First-principles data

- Si2H6 adsorbed on Si-terminated NbSi2(10-12) precovered with 7.8 CH3 per nm², 1.53 nm² cell: RPBE//rev-vdW-DF2 (remark: the same calculation in rev-vdW-DF2 missed its lab check on clean surfaces; the surface itself rearranges; an adsorbed state may be short-lived; it may split as it lands; may include a further rebuilding of the surface; it binds differently on the clean surface) change in adsorbate binding energy from the clean surface (positive = weakened, negative = strengthened) 0.28 eV
- RhF6 on the Si-terminated RhSi(011) surface (MnP type, axes b < a < c) with a precoverage of 20.2 Rh per nm², slab area 1.58 × 10⁻¹⁴ cm² per cell: rev-vdW-DF2 (remark: this method missed its lab check on clean surfaces; an adsorbed state may be short-lived; it may split as it lands) change in adsorbate binding energy from the clean surface (positive = weakened, negative = strengthened) 0.77 eV